Calculated properties

At the PBE0-D3(BJ)/SMD//B3LYP-D4 with 12 explicit outer waters level, [Zr(OH)4(H2O)2](aq) + C4H4O4 ⇌ [Zr(C4H2O4)(OH)2(H2O)2](aq) + 2 H2O (ligand, in any protonation state: maleate) (remark: not checked against measurements, and ωB97M-V/SMD's mean absolute error on binding constants is 2.5 log units) shows a log10(Keq) at T = 25 °C of 8.4.
At the PBE0-D3(BJ)/SMD//B3LYP-D4 with no outer waters level, the solution equilibrium [WO4]^2- + C9H7NO <=> [WO3(C9H6NO)(OH)]^2- with water as the solvent (ligand, in any protonation state: 8-hydroxyquinolinate) (remark: not checked against measurements, and ωB97M-V/SMD's mean absolute error on binding constants is 9.3 log units) shows a log10(Keq) at T = 25 °C of -3.3.
According to DLPNO-CCSD(T)/CBS//B3LYP-D4 plus ωB97M-V/SMD solvation with no outer waters, the aqueous speciation reaction [Pt(OH)4(H2O)2] + NH3 = [Pt(NH3)(OH)4(H2O)] + H2O (remark: not checked against measurements, and ωB97M-V/SMD's mean absolute error on binding constants is 9.3 log units) has a log10(Keq) at T = 25 °C of 13.9.
According to ωB97M-V/C-PCM//B3LYP-D4 with no outer waters, ligand exchange between [Sn(OH)6]²⁻ and C2H5NO2 in water (yielding [Sn(C2H4NO2)(OH)5]²⁻ + H2O) (ligand, in any protonation state: glycinate) (remark: not checked against measurements, and ωB97M-V/SMD's mean absolute error on binding constants is 9.3 log units) has a log10(Keq) at T = 25 °C of 7.1.
At the LC-ωPBE-D3(BJ)/SMD//B3LYP-D4 with no outer waters level, [Ge(OH)6]2- + C3H6O3 = [Ge(C3H4O3)(OH)4]2- + 2 H2O (aqueous) (ligand, in any protonation state: L-lactate) (remark: not checked against measurements, and ωB97M-V/SMD's mean absolute error on binding constants is 9.3 log units) shows a log10(Keq) at T = 25 °C of 15.4.
At the r2SCAN-D4/SMD//B3LYP-D4 with 12 explicit outer waters level, the formation of [Zr(C2H4NO2)(OH)(H2O)4]²⁺ from [Zr(OH)2(H2O)6]²⁺ and C2H5NO2 with release of 3 H2O in aqueous solution (ligand, in any protonation state: acetohydroxamate) (remark: not checked against measurements, and ωB97M-V/SMD's mean absolute error on binding constants is 2.5 log units) shows a log10(Keq) at T = 25 °C of 8.2.
According to PBE0-D3(BJ)/SMD//B3LYP-D4 with 12 explicit outer waters, the aqueous speciation reaction [RuO(OH)4] + C3H4O4 = [RuO2(C3H3O4)(OH)(H2O)] + H2O (ligand, in any protonation state: malonate) (remark: not checked against measurements, and ωB97M-V/SMD's mean absolute error on binding constants is 2.5 log units; a structure keeps a stray imaginary mode) has a log10(Keq) at T = 25 °C of 4.7.
At the PBE0-D3(BJ)/SMD//B3LYP-D4 with 12 explicit outer waters level, the aqueous equilibrium [WO4]²⁻ + C4H6O5 ⇌ [WO2(C4H3O5)(OH)]²⁻ + H2O (ligand, in any protonation state: L-malate) (remark: not checked against measurements, and ωB97M-V/SMD's mean absolute error on binding constants is 2.5 log units) shows a log10(Keq) at T = 25 °C of 5.4.